- La-Rh-In compound La3Rh2In3 [P31m, No. 157], neutral indium antisite on the rhodium site (InRh), 24-atom simulation cell, with respect to the elemental phases: r²SCAN formation energy 0.7 eV
- Ge10Si5C [P1, No. 1], neutral germanium vacancy defect (VGe) (site 4 of 10), 32-atom simulation cell, with respect to the elemental phases: PET-OMat-S (machine-learned potential) formation energy 2.0 eV
- In4NAs2Sb [R3m, No. 160], neutral indium antisite on the arsenic site (InAs) (site 1 of 2), 32-atom simulation cell, with respect to the elemental phases: MACE-MPA-0 (machine-learned potential) formation energy 1.5 eV
- Pt-Cu compound Pt5Cu [P4/mmm, No. 123], neutral interstitial oxygen (O_i), Pt-rich limit, 24-atom supercell: r2SCAN+D3(BJ) formation energy 1.7 eV